GaSb; DFT-PBEsol; a-axis lattice constant 6.112 angstrom; D_calc 5.571 g/cm3; mean nearest-neighbor separation 2.646 angstrom [lab value: a = 6.09 Å (single crystal, 300 K), density = 5.62 g/cm³ (zincblende)]